First-principles data

## CaCo2GeP [I4mm]
OFR2 results
remark: doubtful: it includes the strain energy of another functional's geometry
E_form: -0.70 eV per atom

## SrNaN [I4mm]
r2SCAN meta-GGA results
E_form: 0.15 eV per atom

## MgLi2SbS4 [I-42m]
PET-OMat-S (machine-learned potential) results
E_form: -0.89 eV per atom

## MgMo2Se4 [Fd-3m]
HSE06 hybrid DFT results
remark: not the ground state; doubtful: the cells may be in different spin or electronic states, so their differences needn't come from the stated change
E_form: -0.71 eV per atom

## SrSO4 [I41/amd]
r2SCAN meta-GGA results
E_form: -2.43 eV per atom
experiment: SrSO4 (Pnma): formation enthalpy -1453.1 kJ/mol (298 K)

## Cu2CdSiSeSTe2 [P1]
DFT-LDA results
E_form: -0.29 eV per atom

## CaGa4O7 [C2/c]
SCAN+rVV10 results
remark: doubtful: it includes the strain energy of another functional's geometry
E_form: -2.34 eV per atom

## NaCu2 [Fd-3m]
MS-PBEl results
E_form: 0.15 eV per atom

## GaAl3PSb3 [R3m]
HSE06 hybrid DFT results
E_form: -0.29 eV per atom

## AgNaSn2F6 [R3]
PBEsol+D3(BJ) results
remark: doubtful: it includes the strain energy of another functional's geometry
E_form: -2.08 eV per atom

## ordered Mg0.75Zn0.25Se [Cm]
MACE-MPA-0 (machine-learned potential) results
E_form: -1.12 eV per atom

## TiNbPt6 [P4/mmm]
r2SCAN meta-GGA results
E_form: -0.74 eV per atom

## CsRb2Na3Bi2 [R-3m]
PBEsol+D3 results
remark: doubtful: it includes the strain energy of another functional's geometry
E_form: -0.34 eV per atom

## SrGaTaSe5 [C2/c]
WC results
remark: doubtful: it includes the strain energy of another functional's geometry
E_form: -0.90 eV per atom

## Rb2InGaS4 [P2/m]
SCAN results
remark: doubtful: it includes the strain energy of another functional's geometry
E_form: -1.00 eV per atom

## Y2RuZn2 [I4/mmm]
PET-OMat-S (machine-learned potential) results
E_form: -0.31 eV per atom

## HgCu2Bi [Pmmn]
r²SCAN+SOC results
remark: doubtful: it includes the strain energy of another functional's geometry
E_form: 0.17 eV per atom

## K2VI3F [Immm]
DFT (PBEsol) results
E_form: -1.48 eV per atom

## LaAlTa2O8 [Imm2]
DFT (PBEsol) results
E_form: -2.97 eV per atom

## Ag2SnGeTe4 [Fmm2]
SCAN+rVV10 results
remark: doubtful: it includes the strain energy of another functional's geometry
E_form: -0.03 eV per atom

## RbCoF6 [R-3m]
HSE06 hybrid DFT results
E_form: -1.85 eV per atom

## MnFeF6 [R-3]
BLYP results
remark: not the ground state; doubtful: it includes the strain energy of another functional's geometry
E_form: -2.46 eV per atom

## Rb3Cl2Br [P-3m1]
WC results
remark: doubtful: it includes the strain energy of another functional's geometry
E_form: -2.09 eV per atom

## MgCdHg2S4 [P3m1]
WC results
remark: doubtful: it includes the strain energy of another functional's geometry
E_form: -0.61 eV per atom